formula, symmetry, case, theory, bulk modulus B0 [GPa], expt.
Fr4MgP2, "R-3m, no. 166", -, DFT-r2SCAN, 12, -
TaSn4S6Se4, "P3m1, no. 156", -, rVV10, 37, -
NaIn3Sb2Te2, "P-4m2, no. 115", -, DFT-PBEsol, 30, -
MgAu2CoC, P4/mmm, on the lattice of MgRh2CoC, SevenNet-l3i5 (machine-learned potential), 363, -
molybdenum disulfide (MoS2), "R-3m, no. 166", on the lattice of NbS2, rVV10, 28, unstrained MoS2 (P63/mmc): bulk modulus = 53.4 GPa
CrPd4Au3, "I4/mmm, no. 139", -, PET-OMat-S (machine-learned potential), 138, -
Y3GaO, "Pm-3m, no. 221", -, MACE-MPA-0 (machine-learned potential), 80, -
Hf3Ta4N7, "C2/m, no. 12", -, MACE-MPA-0 (machine-learned potential), 315, -
HfZrAg, "P4/mmm, no. 123", -, DFT-r2SCAN, 115, -
Nb8Ga, "I4/mmm, no. 139", -, DFT-PBEsol, 180, -
ZrAuGa, P63/mmc, -, PET-OMat-S (machine-learned potential), 116, -
BaTlO6I, "P312, no. 149", -, DFT-r2SCAN, 80, -
full-Heusler MnFe2Si, -, -, BEEF-vdW, 234, -
YSc4InN6, "P3m1, no. 156", -, DFT-HSE06, 203, -
krypton (Kr), "Fm-3m, no. 225", at 4 GPa, CHGNet 0.3.0+D3(BJ) (machine-learned potential), 16, "Kr (fcc, Fm-3m) at ambient pressure: bulk modulus = 3.4 GPa (0 K)"
HgSnBi2, "Pm-3m, no. 221", -, DFT-PBEsol, 51, -
Ta2CoZn, "P4/mmm, no. 123", -, PET-OMat-S (machine-learned potential), 164, -
Mg3LuTi2N3O3, "C2/m, no. 12", -, SevenNet-0 (machine-learned potential), 200, -
BaAu2, "Cmmm, no. 65", -, DFT-HSE06, 46, -
SrRh2SiGe, P4/nmm, -, PET-MAD-S 1.6 (machine-learned potential), 112, -
Co2Pt5Ni3, C2/m, -, EAM (force field), 222, -
magnesium boron nitride (Mg3BN3), "P4/mmm, no. 123", -, DFT-r2SCAN, 127, -
CrTa4NbSi6, "P2/m, no. 10", -, DFT-PBEsol, 148, -
FeCo3Pd4Ni6, Pm, -, SevenNet-l3i5 (machine-learned potential), 167, -
AuPdCo6In4, P3m1, -, MACE-MPA-0 (machine-learned potential), 119, -
CdMg3S2Te2, R3m, -, SevenNet-0 (machine-learned potential), 40, -
RbSbF4, C2, -, SevenNet-0 (machine-learned potential), 12, -
Mo5W4Al, "P4/mmm, no. 123", -, SevenNet-l3i5 (machine-learned potential), 245, -
Pt2NiAgAl6, "P3m1, no. 156", -, MACE-MPA-0 (machine-learned potential), 131, -
NiPtF6, R-3, -, DFT-r2SCAN, 50, -
CrRh5, "Cmmm, no. 65", -, MACE-MPA-0 (machine-learned potential), 268, -
Hf3GaC, Pm-3m, -, PET-OMat-S (machine-learned potential), 144, -